Li4Be3(PO4)3Cl sodalite was studied in r2SCAN meta-GGA, where its number of electrons in occupied 3p states per P atom equals 1.1, its barycentre of the filled part of the P 3p band referenced to the valence band edge E_v equals -4.92 eV, its number of electrons in occupied 2p states per O atom equals 5.1, its barycentre of the filled part of the O 2p band referenced to the valence band edge E_v equals -2.51 eV, its number of electrons in occupied 3p states per Cl atom equals 5.7 and its barycentre of the filled part of the Cl 3p band referenced to the valence band edge E_v equals -0.37 eV.
Sr4Sn4O11 in P1 was studied in r2SCAN meta-GGA, where its number of electrons in occupied 5s states per Sn atom equals 0.8, its barycentre of the filled part of the Sn 5s band referenced to the valence band edge E_v equals -7.29 eV, its number of electrons in occupied 5p states per Sn atom equals 1.1, its barycentre of the filled part of the Sn 5p band referenced to the valence band edge E_v equals -5.05 eV, its number of electrons in occupied 2p states per O atom equals 5.2 and its barycentre of the filled part of the O 2p band referenced to the valence band edge E_v equals -3.66 eV.
CsInCl2 in C2/m was studied in r2SCAN+rVV10, where its number of electrons in occupied 5p states per Cs atom equals 6.0, its barycentre of the filled part of the Cs 5p band referenced to the valence band edge E_v equals -7.86 eV, its number of electrons in occupied 5s states per In atom equals 1.8, its barycentre of the filled part of the In 5s band referenced to the valence band edge E_v equals -2.46 eV, its number of electrons in occupied 5p states per In atom equals 1.0 and its number of electrons in occupied 3p states per Cl atom equals 5.6.
Within r2SCAN meta-GGA, PtSnSi in R-3m is found to have a number of electrons in occupied 3p states per Si atom of 2.6 and a DOS-weighted average of E − E_F over occupied Si 3p states of -4.81 eV.
Within r2SCAN+rVV10, defect chalcopyrite cadmium indium telluride is found to have a number of electrons in occupied 4d states per Cd atom of 10, a barycentre of the filled part of the Cd 4d band referenced to the valence band edge E_v of -8.33 eV, a number of electrons in occupied 5s states per In atom of 1.1, a barycentre of the filled part of the In 5s band referenced to the valence band edge E_v of -5.88 eV, a number of electrons in occupied 5p states per In atom of 1.8 and a number of electrons in occupied 5s states per Te atom of 1.8.
Ni7ZnSb2As2 in I4/mmm was studied in r2SCAN meta-GGA, where its number of electrons in occupied 5p states per Sb atom equals 3.3, its DOS-weighted average of E − E_F over occupied Sb 5p states equals -3.73 eV, its number of electrons in occupied 4s states per As atom equals 1.7, its DOS-weighted average of E − E_F over occupied As 4s states equals -11.38 eV, its number of electrons in occupied 4p states per As atom equals 3.7 and its DOS-weighted average of E − E_F over occupied As 4p states equals -3.72 eV.
Within r2SCAN meta-GGA, Mg2NiZn in Imm2 is found to have a number of electrons in occupied 3d states per Ni atom of 9.1, a DOS-weighted average of E − E_F over occupied Ni 3d states of -1.63 eV, a number of electrons in occupied 3d states per Zn atom of 10 and a DOS-weighted average of E − E_F over occupied Zn 3d states of -7.57 eV.
Sr10Fe10O29 in Pmmm was studied in r2SCAN+U, where its number of electrons in occupied 3d states per Fe atom equals 5.6, its DOS-weighted average of E − E_F over occupied Fe 3d states equals -6.04 eV, its number of electrons in occupied 2p states per O atom equals 5.1 and its DOS-weighted average of E − E_F over occupied O 2p states equals -2.70 eV.
Sc6CuAu5 in Cmmm was studied in r2SCAN meta-GGA, where its number of electrons in occupied 3d states per Sc atom equals 1.9, its DOS-weighted average of E − E_F over occupied Sc 3d states equals -2.35 eV, its number of electrons in occupied 3d states per Cu atom equals 9.7, its DOS-weighted average of E − E_F over occupied Cu 3d states equals -3.05 eV, its number of electrons in occupied 5d states per Au atom equals 9.6 and its DOS-weighted average of E − E_F over occupied Au 5d states equals -5.29 eV.
CaIn2F8 in C2/m was studied in r2SCAN meta-GGA, where its number of electrons in occupied 5s states per In atom equals 0.4, its barycentre of the filled part of the In 5s band referenced to the valence band edge E_v equals -3.96 eV, its number of electrons in occupied 5p states per In atom equals 0.5, its barycentre of the filled part of the In 5p band referenced to the valence band edge E_v equals -2.38 eV, its number of electrons in occupied 2p states per F atom equals 5.7 and its barycentre of the filled part of the F 2p band referenced to the valence band edge E_v equals -1.23 eV.
Within r2SCAN+rVV10, C20H36BrCuN4 in I-4m2 is found to have a number of electrons in occupied 2p states per C atom of 2.9, a barycentre of the filled part of the C 2p band referenced to the valence band edge E_v of -5.09 eV, a number of electrons in occupied 4p states per Br atom of 5.8 and a barycentre of the filled part of the Br 4p band referenced to the valence band edge E_v of -0.09 eV.
Na4HfO4 in P-1 was studied in r2SCAN meta-GGA, where its number of electrons in occupied 5d states per Hf atom equals 2.0, its barycentre of the filled part of the Hf 5d band referenced to the valence band edge E_v equals -1.70 eV, its number of electrons in occupied 2p states per O atom equals 5.1 and its barycentre of the filled part of the O 2p band referenced to the valence band edge E_v equals -0.98 eV.
Within r2SCAN+rVV10, niobium ditelluride in R-3m is found to have a number of electrons in occupied 4d states per Nb atom of 4.3, a DOS-weighted average of E − E_F over occupied Nb 4d states of -2.37 eV, a number of electrons in occupied 5s states per Te atom of 1.8, a DOS-weighted average of E − E_F over occupied Te 5s states of -11.17 eV, a number of electrons in occupied 5p states per Te atom of 4.2 and a DOS-weighted average of E − E_F over occupied Te 5p states of -2.81 eV.
Within r2SCAN meta-GGA, LiSi2BO6 in Ibam is found to have a number of electrons in occupied 3p states per Si atom of 0.9, a barycentre of the filled part of the Si 3p band referenced to the valence band edge E_v of -5.03 eV, a number of electrons in occupied 2p states per B atom of 1.1, a barycentre of the filled part of the B 2p band referenced to the valence band edge E_v of -5.84 eV, a number of electrons in occupied 2p states per O atom of 5.2 and a barycentre of the filled part of the O 2p band referenced to the valence band edge E_v of -3.14 eV.
Within r2SCAN meta-GGA, dipotassium cyanurate in Cmcm is found to have a number of electrons in occupied 3p states per K atom of 6.0, a barycentre of the filled part of the K 3p band referenced to the valence band edge E_v of -11.48 eV, a number of electrons in occupied 2p states per C atom of 1.8, a barycentre of the filled part of the C 2p band referenced to the valence band edge E_v of -6.03 eV, a number of electrons in occupied 2p states per O atom of 4.8 and a barycentre of the filled part of the O 2p band referenced to the valence band edge E_v of -2.48 eV.
zinc-blende GeSi in F-43m was studied in r2SCAN meta-GGA, where its number of electrons in occupied 4s states per Ge atom equals 1.3, its barycentre of the filled part of the Ge 4s band referenced to the valence band edge E_v equals -9.45 eV, its number of electrons in occupied 4p states per Ge atom equals 2.8, its barycentre of the filled part of the Ge 4p band referenced to the valence band edge E_v equals -3.76 eV, its number of electrons in occupied 3p states per Si atom equals 2.7 and its barycentre of the filled part of the Si 3p band referenced to the valence band edge E_v equals -3.83 eV.
Gd2H2I3Br in P3m1 was studied in r2SCAN+rVV10, where its number of electrons in occupied 5d states per Gd atom equals 2.0, its number of electrons in occupied 4f states per Gd atom equals 7.1, its barycentre of the filled part of the Gd 4f band referenced to the valence band edge E_v equals -4.21 eV, its number of electrons in occupied 1s states per H atom equals 1.2, its barycentre of the filled part of the H 1s band referenced to the valence band edge E_v equals -2.41 eV and its number of electrons in occupied 5p states per I atom equals 5.2.
Within r2SCAN meta-GGA, Mn3Al2Ge in Cmmm is found to have a number of electrons in occupied 3d states per Mn atom of 5.8, a DOS-weighted average of E − E_F over occupied Mn 3d states of -2.61 eV, a number of electrons in occupied 3p states per Al atom of 2.5, a DOS-weighted average of E − E_F over occupied Al 3p states of -4.07 eV, a number of electrons in occupied 4s states per Ge atom of 1.3 and a DOS-weighted average of E − E_F over occupied Ge 4s states of -9.78 eV.
Y3In3TiSe8 in R-3m was studied in r2SCAN+rVV10, where its number of electrons in occupied 4d states per Y atom equals 1.8, its number of electrons in occupied 5s states per In atom equals 1.8, its DOS-weighted average of E − E_F over occupied In 5s states equals -3.71 eV, its number of electrons in occupied 5p states per In atom equals 1.0, its number of electrons in occupied 3d states per Ti atom equals 2.6 and its DOS-weighted average of E − E_F over occupied Ti 3d states equals -3.17 eV.
Within r2SCAN+U+rVV10, HgMnCl4 in R-3m is found to have a number of electrons in occupied 5d states per Hg atom of 10, a barycentre of the filled part of the Hg 5d band referenced to the valence band edge E_v of -5.55 eV, a number of electrons in occupied 3d states per Mn atom of 5.2, a barycentre of the filled part of the Mn 3d band referenced to the valence band edge E_v of -2.79 eV, a number of electrons in occupied 3p states per Cl atom of 5.6 and a barycentre of the filled part of the Cl 3p band referenced to the valence band edge E_v of -2.29 eV.
Within r2SCAN meta-GGA, Hf2NiRhCu2Al2 in P-4m2 is found to have a number of electrons in occupied 5d states per Hf atom of 3.2, a DOS-weighted average of E − E_F over occupied Hf 5d states of -2.86 eV, a number of electrons in occupied 3d states per Ni atom of 8.8, a DOS-weighted average of E − E_F over occupied Ni 3d states of -2.10 eV, a number of electrons in occupied 4d states per Rh atom of 8.4 and a DOS-weighted average of E − E_F over occupied Rh 4d states of -3.04 eV.
AcInIO6 in P312 was studied in r2SCAN meta-GGA, where its number of electrons in occupied 5f states per Ac atom equals 0.4, its DOS-weighted average of E − E_F over occupied Ac 5f states equals -3.89 eV, its number of electrons in occupied 5p states per I atom equals 1.8, its DOS-weighted average of E − E_F over occupied I 5p states equals -7.45 eV, its number of electrons in occupied 2p states per O atom equals 4.8 and its DOS-weighted average of E − E_F over occupied O 2p states equals -3.91 eV.
Within r2SCAN+rVV10, C10H8Cl2HgN2S2 in C2/c is found to have a number of electrons in occupied 2p states per N atom of 3.6, a barycentre of the filled part of the N 2p band referenced to the valence band edge E_v of -3.96 eV, a number of electrons in occupied 1s states per H atom of 0.7, a barycentre of the filled part of the H 1s band referenced to the valence band edge E_v of -5.71 eV, a number of electrons in occupied 5d states per Hg atom of 9.9 and a barycentre of the filled part of the Hg 5d band referenced to the valence band edge E_v of -5.15 eV.
Within r2SCAN meta-GGA, Ra2Al2O5 in Ima2 is found to have a number of electrons in occupied 3p states per Al atom of 0.8, a barycentre of the filled part of the Al 3p band referenced to the valence band edge E_v of -3.64 eV, a number of electrons in occupied 2p states per O atom of 5.3 and a barycentre of the filled part of the O 2p band referenced to the valence band edge E_v of -1.92 eV.